Simulation summary

At the r2SCAN+D3(BJ) level, HfTe2 (R-3m, rhombohedral) shows an average volume per atom of 31.2 Å^3/atom.

According to HISS, KAuO (I4/mmm, tetragonal) has an average volume per atom of 21.9 Å^3/atom.